According to r2SCAN, GaGeCN [P3m1, No. 156] (temperature: 300) has a r2SCAN-BTE phonon thermal conductivity at 300 K, maximised over all directions of 187.93 W m-1 K-1, an average LTC at 300 K excluding isotope scattering, from r2SCAN Boltzmann transport calculations of 260.44 W m-1 K-1, a 4-phonon to total scattering rate ratio for heat-carrying modes (phonon BTE, r2SCAN, 300 K) of 3.0 %, a phonon MFP at 50% of cumulative κL at 300 K from the Boltzmann transport equation with r2SCAN of 456.0 nm, a κph,a (300 K, r2SCAN BTE) of 187.93 W m-1 K-1 and a r2SCAN lattice thermal conductivity κL in the b direction at 300 K from the phonon Boltzmann equation of 187.93 W m-1 K-1.

According to strained cells' levels (r2SCAN, without spin-orbit coupling), Li2HgSiTe4 [I-42m] (temperature: 600, bands: hse06, carriers: electrons, doping: 19) has an electron deformation potential of 3.1 eV.

At the r2SCAN+U level, Cu9Cd3O16 [P-4, No. 81] shows a calculated minimum direct band gap of 0.34 eV.

At the Boltzmann equation in PET-MAD, on a structure that the potential relaxed and DFT didn't level, Mg2SiO4 [Fd-3m, No. 227] (temperature: 300) shows an isotropic average of the lattice thermal conductivity κl at 300 K from MLP-based BTE calculations of 30.17 W m-1 K-1, a lattice thermal conductivity (LTC) along the highest-LTC direction, MLFF-based BTE, 300 K of 30.17 W m-1 K-1, a LTC in the most thermally resistive direction at 300 K from the phonon Boltzmann equation with MLIP force constants of 30.17 W m-1 K-1, a lattice thermal conductivity anisotropy ratio κ_max/κ_min at 300 K (BTE, machine-learned potential) of 1.00, an average lattice thermal conductivity without isotope scattering at 300 K from the Boltzmann transport equation with a machine-learned interatomic potential of 31.05 W m-1 K-1 and an average fractional linewidth Γ/ω at T = 300 K from the phonon BTE with an ML potential of 0.84 %. In experiments on Mg2SiO4 (forsterite, Pnma), the thermal conductivity is 5.06 W/(m K).

According to r2SCAN, Ta2O5 [Pmmn] has a calculated band gap Eg of 2.8 eV. As measured, Ta2O5 (phase not stated) has a band gap of 3.9 eV.

According to r2SCAN, Ra2SiSb4 [I-42d, No. 122] has a V/N of 38 Å³ per atom.

According to r2SCAN+rVV10, LiPtTe [F-43m] has a shear modulus of 25 GPa and a Young's modulus (Y) of 69 GPa.

At the r2SCAN level, KOCN [R3m, No. 160] shows a calculated band gap Eg of 4.9 eV.

According to r2SCAN, ScAlO3 [C2/m, No. 12] has a D_calc of 3.55 g/cc, an energy above the lowest-energy combination of other phases of 30 meV/atom and a cohesive energy (E_coh) of 6.78 eV per atom. As measured, ScAlO3 (perovskite, Pnma) has a density of 4.28 g/cm³.

At the r2SCAN level, CoNi4 [I4/m, No. 87] shows a D_calc of 9.25 g/cc, an energy above the lowest-energy combination of other phases of 18 meV/atom, a cohesive energy (E_coh) of 4.66 eV per atom and an electronic density of states at the Fermi level N(EF) of 1.21 per eV per atom.

At the G0W0@PBEsol level, Al2CN [P-4m2, No. 115] (start: PBEsol) shows an excited-electron lifetime at 2 eV from one-shot GW on top of PBEsol of 22.0 fs, an electron IMFP at 2 eV from PBEsol-based G0W0 of 12.8 nm, a PBEsol+G0W0 quasiparticle lifetime of holes 2 eV below the Fermi level of 3.4 fs, a hole IMFP at 2 eV from PBEsol-based G0W0 of 1.4 nm and an electron IMFP at 5 eV from PBEsol-based G0W0 of 3.6 nm.

According to r2SCAN, Hf7Cu10 [Cmce, No. 64] has an orientationally averaged coefficient of linear thermal expansion αL at 300 K from fully quasiharmonic r²SCAN calculations of 10.2 ×10⁻⁶ K⁻¹, a proportion of the positive part of the thermal expansion coefficient α at 300 K cancelled by phonons with Grüneisen parameter γ < 0, from the r2SCAN functional of 0.00 % and a thermal mismatch stress per kelvin on silicon (r2SCAN thermal expansion) of 1.65 MPa/K.

At the r2SCAN+rVV10 level, Ta2As [Pnnm, No. 58] shows a D_calc of 14.36 g/cc, an energy above the lowest-energy combination of other phases of 3 meV/atom, a cohesive energy (E_coh) of 7.08 eV per atom and an electronic density of states at the Fermi level N(EF) of 0.41 per eV per atom.

According to r2SCAN+rVV10, TlGeAs [P-3m1, No. 164] has a net spin moment of 0.0 Bohr magnetons per atom.

At the Boltzmann equation in the hybrid HSE06, with S's mass set to 16 level, cubic Li2S (temperature: 300, grain: 20, mass of: S, mass: 16.0) shows a coherence fraction κC/κL at 300 K (HSE06 phonon BTE, one element's mass changed) of 2.15 %, a 4ph share of the total scattering rate of heat-carrying phonons at 300 K (HSE06 phonon BTE, mass substitution on one element) of 15.5 %, a Λ50% of κL accumulation (300 K, BTE, HSE06, one element's mass changed) of 15.4 nm, a lattice thermal conductivity along the a axis at 300 K from the Boltzmann transport equation using HSE06, with the mass of one element altered of 14.50 W m-1 K-1, a lattice thermal conductivity along the b axis at 300 K from the Boltzmann transport equation in HSE06 with the atomic mass of one element changed of 14.50 W m-1 K-1 and a c-axis lattice thermal conductivity κl at T = 300 K from Boltzmann transport with the HSE06 hybrid functional and a modified mass for one element of 14.50 W m-1 K-1.

According to Boltzmann equation in r2SCAN, Pd3SnO8 [P2] has a ratio of coherence conductivity κc to total lattice thermal conductivity κL at 300 K (BTE with the r2SCAN functional) of 0.61 %, a lattice thermal conductivity anisotropy ratio κ_max/κ_min at 300 K (BTE, r2SCAN) of 1.21, a smallest eigenvalue of the κL tensor at 300 K (r2SCAN-BTE) of 24.22 W m-1 K-1, a mean relative phonon linewidth at 300 K (BTE, r2SCAN) of 0.70 % and a BTE-calculated mean phonon thermal conductivity κph at 300 K using the r²SCAN functional of 26.59 W m-1 K-1.

At the Meep, on r2SCAN with the gap of HSE06 level, CaMg2N2 [P-3m1, No. 164] shows a wire-grid extinction ratio (ER) at λ = 193 nm of 37.6 dB and a transmission of the wire grid at 193 nm of 26 %.

At the r2SCAN+rVV10 level, Sr2BiI [Fd-3m, No. 227] shows a shear modulus of 15 GPa and a Young's modulus (Y) of 37 GPa.

At the r2SCAN level, Na4Pt2O [I4/mmm, No. 139] shows a formation energy of -0.6 eV per atom.

At the r2SCAN level, CsLuMg6S8 [R-3m, No. 166] (temperature: 300) shows a r2SCAN-BTE phonon thermal conductivity at 300 K, maximised over all directions of 10.39 W m-1 K-1, an average LTC at 300 K excluding isotope scattering, from r2SCAN Boltzmann transport calculations of 8.20 W m-1 K-1, a 4-phonon to total scattering rate ratio for heat-carrying modes (phonon BTE, r2SCAN, 300 K) of 10.0 %, a phonon MFP at 50% of cumulative κL at 300 K from the Boltzmann transport equation with r2SCAN of 26.6 nm, a κph,a (300 K, r2SCAN BTE) of 10.39 W m-1 K-1 and a r2SCAN lattice thermal conductivity κL in the b direction at 300 K from the phonon Boltzmann equation of 10.39 W m-1 K-1.

According to r2SCAN+U, YWO4 [Cmmm] has a maximum on-site magnetic moment of 0.44 μB, a magnetisation μ0M of 0.00 T and an E(lowest non-FM order) − E(FM) of -1 meV per magnetic atom.

At the r2SCAN level, the (10-14) NdCu2BS4 surface [P3121, No. 152] (remark: 4f levels left out) shows an ionisation energy of 5.2 eV.

At the r2SCAN+rVV10 level, ordered Mg0.75Hg0.25S2 [R-3, No. 148] shows a V/N of 19 Å³ per atom.

According to r2SCAN, Li2Ga3AlAs2Te4 [Cm, No. 8] has a shear modulus of 18 GPa and a Young's modulus (Y) of 46 GPa.

According to r2SCAN, Cu5NiGa2S8 [Imm2] has a net spin moment of 0.0 Bohr magnetons per atom.

At the r2SCAN level, the (1 0 -1) Sc4TiTaMo4C10 surface [P2/m, No. 10] (remark: perhaps lowered by a distortion) shows a specific surface energy of 2.3 J/m².

According to r2SCAN+rVV10, Ra7BaPd2Te2 [P-3m1] has a calculated band gap Eg of 0.0 eV.

According to the Boltzmann equation for a metal (r2SCAN, scaled by Ziman's formula, with PBEsol's spin-orbit correction), ordered CuTe0.25S0.75 [I-42m, No. 121] (spin-orbit: if heavy) has a phonon-limited resistivity at 77 K from the Ziman formula (r2SCAN, including any spin-orbit correction) of 7.97 uOhm cm.

According to HSEsol, B4 MgS has a calculated minimum direct band gap of 4.43 eV, a D_calc of 2.10 g/cc and an energy above the lowest-energy combination of other phases of 54 meV/atom. In the lab, MgS (cubic, Fm-3m) shows a density of 2.68 g/cm³ (theoretical density).

At the linear response in r2SCAN level, LaPt2B2C [I4/mmm, No. 139] shows a total EPC strength of 0.85.

According to r2SCAN, the (0 0 1) Y4GeSi3O14 surface [Pm, No. 6] has a specific surface energy of 1.0 J/m².

At the HSE06 level, MgTiN2 [I-42d] shows a calculated band gap Eg of 3.3 eV.